CuAg3Zn2Sn2S8 (space group P1); LDA (remark: doubtful: it includes the strain energy of another functional's geometry); ΔH_mix relative to Cu₂ZnSnS₄ (Pmc21) and Ag₂ZnSnS₄ (Pmc21) 3.375 meV/atom